Computed values

DFT (PBEsol) predicts that the neutral Cs vacancy (V_Cs) (site 2 of 3) in ordered CsCl0.6Br0.4 (Cmmm) (supercell size: 30 atoms) (remark: doubtful: the moment doesn't fit the electron count, so bands are partly filled on this k-mesh) has a M_tot per cell of 0.527 μ_B and a maximum site-projected spin moment of 0.122 μ_B. WC gives GaN3Sc2 (I4/mmm) an electron effective mass m* of 0.24 m0. PET-OMat-S (machine-learned potential) gives ordered Mo0.5W0.5GeSi (I41md) a mean atomic volume of 14.5 Å³/atom. DFT (PBE) predicts that ordered Ta0.25Nb0.75C (Pm-3m) has a mean atomic volume of 11.3 Å³/atom. DFT (PBE) predicts that the (001) surface of NaNiSe2 (C2/c) (d_slab = 7.3 Å) has a work function Φ of 4.69 eV. DFT (PBEsol) gives the (10-10) surface of MgAl (R-3m) (7.0 Å film) an average nearest-neighbor distance ⟨dNN⟩ of 2.843 Å, a z_max − z_min of the slab's atomic positions of 5.862 Å and a shortest interatomic distance of 2.761 Å. DFT (PBEsol) predicts that In4O9Sc2 (Cm) has a mean atomic volume of 11.8 Å³/atom. PET-OMAD-S (machine-learned potential) gives the (11-20) surface of TaNbN2 (P-6m2) (7.4 Å film) a specific surface energy of 2.57 J/m2. DFT (PBE) gives GeSc2SeTe3 (Imm2) a formation energy of -0.89 eV per atom. DFT (PBEsol) gives the (110) surface of ordered Si0.5Ge0.5O2 (C2221) (d_slab = 10.0 Å) (remark: doubtful) a z_max − z_min of the slab's atomic positions of 6.593 Å. DFT-LDA predicts that F4MgPb (P4/mmm) has an electron effective mass m* of 0.87 m0. PET-OMat-S (machine-learned potential) predicts that the neutral Mg vacancy (V_Mg) (site 3 of 3) in Mg6O7Zn (C2/m) (42-atom cell, μi = μi(pure element)) has a formation enthalpy of 7.47 eV. DFT (PBEsol) gives the (001) surface of zinc sulfide (P42/mnm) (d_slab = 15.2 Å) a specific surface energy of 0.55 J/m2. DFT (PBEsol) predicts that a neutral Ni-on-Al antisite defect (Ni_Al) (14-fold site) in Al4CoNiRu2 (R-3m) (supercell size: 32 atoms) has a mean outward relaxation of the nearest neighbours around the defect of -0.016 Å and a displacement d_max of the most displaced host atom of 0.035 Å. hybrid DFT (HSE06) predicts that a two-dimensional structure of GeSb2SeTe3 (R3m) (thickness 1 layer) has a theoretical lowest direct bandgap of 0.568 eV. PBEsol+D3 predicts that the (001) surface of gray tin (tin) (slab thickness 6.5 Å, H-passivated) has a theoretical bandgap of 1.18 eV. In the lab, bulk Sn (α (gray tin), Fd-3m) shows a band gap of 0.0 eV (zero-gap). DFT (r2SCAN) predicts that Cu15Al4 (P4/mmm) has an a of 3.612 Å and a lattice parameter c of 17.92 Å. PET-OMat-S+D3(BJ) (machine-learned potential) gives Se replacing Te (Se_Te) in GeTeZr (P4/nmm) (1/8 substitution) a ΔE_sub of -0.55 eV. DFT (PBE) predicts that TiSiC2 (P63mc) has an a of 3.197 Å, a lattice parameter c of 10.73 Å, a calculated density of 3.495 g/cm³, an average nearest-neighbor distance ⟨dNN⟩ of 1.943 Å and a shortest interatomic distance of 1.915 Å. PET-MAD-S 1.6 (machine-learned potential) gives Sn replacing Ge (Sn_Ge) (site 4 of 8) in Ge4Si3 (Cm) (1/24 substitution) a ΔE_sub of 0.45 eV. rev-vdW-DF2 gives the (100) surface of Ta2Se (P4/nmm) (6.7 Å film) a work function Φ of 4.16 eV. r2SCAN+rVV10 predicts that a neutral O interstitial in MgO (Fm-3m) (54-atom cell, Mg-rich) has a formation enthalpy of 8.83 eV. DFT (PBEsol) predicts that Ge6SiSn5 (P31m) has an isotropic shear modulus μ (Hill approximation) of 33.55 GPa, a Young's modulus (Voigt–Reuss–Hill average) of 83.95 GPa, a highest Gamma-point phonon wavenumber of the calculated cell of 359.9 cm-1, a mixing energy relative to SiGe and SnGe in the P63mc structure of 8.78 meV per atom, a Hill-averaged Poisson ratio of 0.251 and a Vickers hardness (empirical model) of 5.066 GPa. DFT-LDA gives the (11-20) surface of ordered Mg0.5Cd0.5Te (P3m1) (d_slab = 6.8 Å) an electron affinity of 3.65 eV. DFT (PBEsol) predicts that Ga replacing Sn (Ga_Sn) (site 1 of 2) in tin nitride (P31c) (1/12 substitution) (remark: doubtful) has a M_tot per cell of 1 μ_B. DFT (PBEsol) gives the (100) surface of orthorhombic OsB2 (Pmmn) (8.7 Å film) (remark: doubtful: it includes the strain energy of another functional's geometry) a specific surface energy of 2.73 J/m2. PET-MAD-S 1.6 (machine-learned potential) predicts that C3Mo2Nb2Ta2 (C2/m) has a lowest zone-center optical phonon frequency (negative if imaginary) of 115.1 cm-1. DFT-LDA predicts that Cu2O8SSe (Amm2) has a maximum site-projected spin moment of 0.424 μ_B. vdW-DF-C09 gives InSe4V (Pmn21) (remark: doubtful: it includes the strain energy of another functional's geometry) a formation energy of -0.47 eV per atom. DFT (PBE) gives the (010) surface of MgZnO2 (Cm) (6.5 Å film) a theoretical bandgap of 2.17 eV. Experiment gives Mg0.5Zn0.5O (alloy) a band gap of 4.5 eV (film). PBE+D3(BJ) predicts that a two-dimensional structure of β-lead(II) oxide (Pbcm) (number of layers: 3) has an electron effective mass m* of 0.32 m0. PET-MAD-S 1.6 (machine-learned potential) predicts that a neutral As-on-Sb antisite defect (As_Sb) in Ag4AsSbSr (R3m) (28-atom cell, μi = μi(pure element)) has a formation enthalpy of -0.15 eV.